Computed values

Hf3MoW2N6 in P3, trigonal by GGA-PBE => average volume per atom 11.7 A^3/atom
Ta2MoCN2 in Pm, monoclinic by r²SCAN => average volume per atom 11.4 A^3/atom
ordered Ta0.5Nb0.5 in P2_1/m, monoclinic by PET-OMAD-S (machine-learned potential) => average volume per atom 17.6 A^3/atom
CdZnSnO4 in Pmma by LDA => average volume per atom 12.5 A^3/atom